Simulation summary

trigonal FeCo₃Pd₂(11-20) (space group #156) (3.9 Å thick film) was studied in HSEsol, where its work function equals 4.5 eV.

A (0001)-oriented film of NiSe (thickness: approx. 8 Å) was studied in PBEsol, where its density of states within about 0.2 eV of the Fermi level equals 0.805 states/eV per atom.

Ta incorporated on the Zr sublattice (Ta_Zr) in rhombohedral SrLa₂ZrO₆ (space group #146) (substituted fraction x = 1/4) was studied in r2SCAN, where its net spin moment of the cell equals 1 μB and its largest spin moment on one atom equals 0.335 μB.

Within r2SCAN, As incorporated on the Se sublattice (As_Se) in hexagonal NaSe (space group #194) (substituted fraction x = 1/16) is found to have a substitution energy of 1.7 eV.